Computed values

| formula | space group | theory | remark | result |
|---|---|---|---|---|
| orthorhombic MnPd4Al | Cmmm | r²SCAN | - | principal component of the electric field gradient at the manganese site -0.31 ×10²¹ V/m²; quadrupole asymmetry parameter for manganese 0.75; Mn NQCC (absolute value) 2.51 MHz; max. NQR freq. (Mn) 0.692 MHz; principal component of the electric field gradient at the aluminum site -0.14 ×10²¹ V/m²; quadrupole asymmetry parameter for aluminum 0.41 |
| tetragonal Sr2Pt3Zn4Al | P-4m2 | r²SCAN | - | width of the hyperbolic region 0.00 eV; ⟨ε2^inter⟩ (800–2500 nm) 39 |
| monoclinic C14H10Cl2N2 | P21/c | HSE | - | computed direct gap Eg^dir 3.21 eV; computed band gap with SOC 3.05 eV |
| CeBePuN3 | P21/m | HSE | - | computed direct gap Eg^dir 0.38 eV |
| K2MoI4Cl2 | C2/m | r²SCAN+U+rVV10 | - | volume magnetization μ0M 0.075 T |
| HfSbAs | P4/nmm | r²SCAN | - | Sb NQCC (absolute value) 79.5 MHz; max. NQR freq. (Sb) 23.8 MHz; principal component of the electric field gradient at the arsenic site -20.6 ×10²¹ V/m²; quadrupole asymmetry parameter for arsenic 0.00; As NQCC (absolute value) 155 MHz; max. NQR freq. (As) 77.4 MHz |
| monoclinic Ni10Ga3Al3 | Pm | r²SCAN | - | average net Bader charge per Ni atom -0.67 e; average net Bader charge per Ga atom 0.25 e; average net Bader charge per Al atom 1.97 e |
| orthorhombic Yb5Si4 | Pnma | r²SCAN | - | resistivity–mean free path product along the worst axis 103 ×10⁻¹⁶ Ω m²; degree of transport spin polarisation -68 % |
| orthorhombic Ta3Mo2Mn | Cmmm | r²SCAN | - | average Bader volume of Ta 15.2 Å^3; average Bader volume of Mo 17.5 Å^3; average Bader volume of Mn 14.5 Å^3 |
| Cs2Rb2OI2 | I4/mmm | r²SCAN+rVV10 | - | average net Bader charge per Cs atom 0.77 e; average net Bader charge per Rb atom 0.79 e; average net Bader charge per O atom -1.49 e; average net Bader charge per I atom -0.81 e |
| rhombohedral Sc8AsSe3S4 | R-3m | r²SCAN | - | per-atom electron population of the occupied Se(4p) states 4.8; barycentre of the filled part of the Se 4p band referenced to the Fermi energy -4.85 eV; per-atom electron population of the occupied S(3p) states 4.7; barycentre of the filled part of the S 3p band referenced to the Fermi energy -5.75 eV |
| tetragonal Sc5Al2Sb | I4/mcm | r²SCAN | - | Im ε_inter at ħω = 0.5 eV 51; Im ε_inter at ħω = 0.75 eV 36; Im ε_inter at ħω = 1 eV 35; Im ε_inter at ħω = 1.25 eV 35; Im ε_inter at ħω = 1.5 eV 24; Im ε_inter at ħω = 2 eV 14 |
| orthorhombic Hf2Pd3In | Cmmm | r²SCAN | - | spectral reflectance R(λ) at 450 nm 37 %; spectral reflectance R(λ) at 550 nm 42 %; spectral reflectance R(λ) at 633 nm 55 %; spectral reflectance R(λ) at 650 nm 56 % |
| monoclinic Y2AgP2O | C2/m | r²SCAN | - | per-atom electron population of the occupied O(2p) states 4.9; band center ε_2p − E_VBM of occupied O states -4.94 eV |
| K2MnS2 | Ibam | r²SCAN+rVV10 | - | electron effective mass along the a axis 0.52 m0; me*[001] 0.57 m0; electron m* (∥ b) 0.65 m0 |
| tetragonal TiPd5In2 | I4/mmm | r²SCAN | - | bulk modulus 158 GPa |
| orthorhombic CaAg5Ga7 | Imm2 | r²SCAN | - | average net Bader charge per Ca atom 1.40 e; average net Bader charge per Ag atom -0.32 e; average net Bader charge per Ga atom 0.03 e |
| KTl3Be2F8 | P-3m1 | r²SCAN | - | Be NQCC (absolute value) 0.069 MHz; max. NQR freq. (Be) 0.035 MHz |
| orthorhombic MgCd2MnTe4 | Pmm2 | r²SCAN+rVV10 | - | formation energy from the elements -0.65 eV/atom |
| monoclinic Rb2KDyF6 | P21/c | HSE | 4f levels left out | computed band gap 8.61 eV |
| hexagonal ScCo6As4 | P-6m2 | r²SCAN | - | principal component of the electric field gradient at the scandium site -1.49 ×10²¹ V/m²; quadrupole asymmetry parameter for scandium 0.04; Sc NQCC (absolute value) 7.92 MHz; max. NQR freq. (Sc) 1.70 MHz |
| triclinic C21H16O | P-1 | r²SCAN+rVV10 | - | average net Bader charge per C atom 0.02 e; average net Bader charge per H atom 0.05 e; average net Bader charge per O atom -1.16 e |
| trigonal Cs2TiTa6O18 | P-3m1 | r²SCAN | - | computed band gap 3.40 eV |
| La4BiTe7 | P-4m2 | r²SCAN+rVV10 | - | dNN(Bi–Te) 3.20 Å; distance between nearest tellurium atoms 3.20 Å; dNN(La–Te) 3.31 Å |
| monoclinic Th2IrI2 | C2/m | r²SCAN+rVV10 | - | resistivity–mean free path product along the worst axis 508 ×10⁻¹⁶ Ω m² |
| trigonal BaBiNbO6 | P-31c | r²SCAN | - | per-atom electron population of the occupied Ba(5p) states 6.0; band center ε_5p − E_VBM of occupied Ba states -9.80 eV; per-atom electron population of the occupied Bi(6s) states 1.0; band center ε_6s − E_VBM of occupied Bi states -8.04 eV; per-atom electron population of the occupied Bi(6p) states 1.0; band center ε_6p − E_VBM of occupied Bi states -3.61 eV |
| orthorhombic BaSbAs | Amm2 | r²SCAN+rVV10 | - | computed band gap with SOC 0.00 eV |
| monoclinic Ca2PdSb2 | C2/m | r²SCAN+rVV10 | - | Ca 3d partial density of states at the Fermi level per eV per Ca atom 0.34; Pd 4d partial density of states at the Fermi level per eV per Pd atom 0.27; Sb 5s partial density of states at the Fermi level per eV per Sb atom 0.040; Sb 5p partial density of states at the Fermi level per eV per Sb atom 0.65 |
| MoSe4Br | P-1 | r²SCAN + SOC | - | r2SCAN gap with SOC 1.31 eV |
| monoclinic Y2CoZn | P21/m | r²SCAN | - | per-atom electron population of the occupied Y(4d) states 2.2; barycentre of the filled part of the Y 4d band referenced to the Fermi energy -1.64 eV; per-atom electron population of the occupied Co(3d) states 7.9; barycentre of the filled part of the Co 3d band referenced to the Fermi energy -1.78 eV; per-atom electron population of the occupied Zn(3d) states 9.9; barycentre of the filled part of the Zn 3d band referenced to the Fermi energy -7.40 eV |
| monoclinic Ni3IrZn | P21/c | r²SCAN | - | principal component of the electric field gradient at the zinc site 2.68 ×10²¹ V/m²; quadrupole asymmetry parameter for zinc 0.75; Zn NQCC (absolute value) 7.91 MHz; max. NQR freq. (Zn) 2.18 MHz |
| SrGa4Al3 | P4/mmm | r²SCAN | - | average Bader volume of Sr 19.8 Å^3; average Bader volume of Ga 24.9 Å^3; average Bader volume of Al 15.7 Å^3 |